Computed values

InGaZnO4 quenched into the amorphous state at 270 K ps⁻¹, O atom (bonded to 2 In and 1 Zn at 1.99 to 2.10 Å), defect-free, quenched sample 6
functional: LAK on r²SCAN geometries
remark: such values missed their lab check; a learned potential made the glass
C_Q(¹⁷O): 3.21 MHz